Calculations on Na$_{4}$TiP$_{2}$O$_{9}$ (Cmme) (+2.25% shear strain between [010] and [100]) with r2SCAN yield an E(ε) − E(0) of 0.069 meV per atom and a shear stress component of 0.212 GPa.